DFT results

Crystal	Space group	Case	Functional	Remark	E_surf [J/m²]
trigonal Te	P3121	(10-11) surface, 11.6 Å film	revPBE+D3(BJ)	-	0.91
orthorhombic AgCa	Cmcm, no. 63	(100) slab, 8.2 Å thin film	DFT-PBEsol	doubtful: it includes the strain energy of another functional's geometry	0.74
rhombohedral antimony arsenide (SbAs)	R3m, no. 160	(112̄0) slab, 4.0 Å thin film	AM05	-	0.30
tetragonal chromium disilicide (CrSi₂)	I4/mmm, no. 139	(110) slab, 6.5 Å thin film	SevenNet-l3i5 (machine-learned potential)	-	1.71
trigonal ordered AlAs₀.₅P₀.₅	P3m1, no. 156	(112̄0) slab, 5.9 Å thin film	DFT (LDA)	doubtful: it includes the strain energy of another functional's geometry	0.97
cubic AgCd	Pm3̄m, no. 221	(110) slab, 14.1 Å thin film	PW91	doubtful: it includes the strain energy of another functional's geometry	0.70
monoclinic CrSi₄W	C2/m, no. 12	(100) slab, 7.7 Å thin film	DFT (r2SCAN)	doubtful	2.45
orthorhombic Al₂InSb₃	Imm2, no. 44	(100) slab, 8.9 Å thin film	PBEsol+D3(BJ)	doubtful: it includes the strain energy of another functional's geometry	0.80